According to PBE+D3(BJ), a sheet of BiSbTe3 [R3m] (1 layer) has a formation energy from the elements of -0.08 eV/atom.
According to DFT (PBE), Os₄GeSn₃ [R3] has a formation energy from the elements of 0.57 eV/atom.
At the r2SCAN meta-GGA level, K₃B₂Ta₃O₁₂ [P-62m] shows a formation energy from the elements of -2.89 eV/atom.
At the PBE+D3 level, an ultrathin sheet of Al₅GaSe₃S₃ shows a formation energy from the elements of -0.68 eV/atom.
At the revPBE level, LaB₅P [P4mm] (remark: doubtful: it includes the strain energy of another functional's geometry) shows a formation energy from the elements of -0.14 eV/atom.
According to AM05, Ru₄GeSn₃ [R3] has a formation energy from the elements of -0.12 eV/atom.
At the DFT (PBE) level, In₂Ga₂AlAs₅ [R3m] shows a formation energy from the elements of -0.31 eV/atom.
In experiments on AuSn4 (phase not stated), the formation enthalpy is -9.25 kcal/mol (298.15 K). According to DFT (PBE), eta-AuSn₄ [Ccce] has a formation energy from the elements of -0.07 eV/atom.